## ZrRhBi (F-43m), same cell size and shape as ZrRhSb
PBEsol+DMFT results
largest lasting moment of a d shell in the paramagnet: 0.018 μB
largest instantaneous moment of a d shell: 1.155 μB

## SrGe<sub>2</sub>S<sub>3</sub> (P-3m1)
DFT-LDA results
remark: doubtful
mean electronic relative permittivity: 13.24
long-wavelength refractive index (mean over directions): 3.638